Simulation summary

Calculations on hexagonal potassium mercury carbide KHgC₄ (P6/mmm) with DFT (r2SCAN) yield a rigidity modulus of 43 GPa and a Young's modulus of 105 GPa.
Calculations on a (211) slab of orthorhombic As1 Cd1 P1 Sn1 (I2₁2₁2₁) with r2SCAN+rVV10 yield a surface energy per unit area of 0.77 J/m^2.
Calculations on τ-boride Ti₃Ni₂₀B₆ with DFT (r2SCAN) yield a theoretical bandgap energy of 0.00 eV.
With TASK, we obtain for trigonal As2 Mo1 Te2 (P3m1) a theoretical difference between the minimum direct gap and the fundamental gap with the TASK functional of 0.38 eV.
Calculations on CaHf4TiCo4PtSb6 (P3m1) with DFT (r2SCAN) yield a formation enthalpy of -0.78 eV atom⁻¹.
Calculations on the (103) surface of SrAg2Si2 (I4/mmm) with DFT (r2SCAN) yield a work function φ of 3.70 eV.
With DFT (r2SCAN), we obtain for a (411) slab of tetragonal LaZn₁₀Al intermetallic (I4₁/amd) a surface energy per unit area of 1.15 J/m^2.
Calculations on Sr4TiTa3O12 (Cmmm) with DFT (r2SCAN) yield a reflectance difference between polarizations at 633 nm of 5 points, a mean interband contribution to Im ε between 800 and 2500 nm of 0.5, a volume-normalized absorption cross-section of a small spherical particle in water, averaged over λ = 700–1350 nm of 51.9 μm² per μm³ and a volume-normalized absorption cross-section of a small spherical particle in water, averaged over λ = 400–700 nm of 7.4 μm² per μm³.
Calculations on trigonal tantalum molybdenum selenide Ta₄MoSe₁₀ (P-3m1) with rev-vdW-DF2 yield a cell volume per atom of 21.4 Å³ per atom.
Calculations on monoclinic indium aluminum antimonide InAl₂Sb₃ (Cc) with perturbation theory (r2SCAN) yield an ion-clamped dielectric constant passed to AMSET of 11.3.
With a photodiode's simulation (drift-diffusion from r2SCAN+rVV10 and HSE06, with an input set by hand), we obtain for triclinic ordered GeSe₀.₈₇₅S₀.₁₂₅ (P-1) (wavelength: 670, thickness: 2500, diameter: 30, bias: 5, gap: HSE06, bands: semilocal, hole mobility: 60, shift: -0.2) (remark: with an input set by hand) a photodiode 3 dB bandwidth of 7.18 GHz, a photodiode quantum efficiency (QE) at 670 nm of 100 %, a bandwidth-efficiency product (BEP) of 7.18 GHz and a photocurrent density at saturation of 740.3 A/cm².
Calculations on monoclinic B2 Li12 O16 P6 (P2₁) with r2SCAN+rVV10 yield a calculated density of 2.48 g/cm³, an energy relative to the most stable decomposition products of 102 meV per atom and a cohesion energy of 5.02 eV atom⁻¹.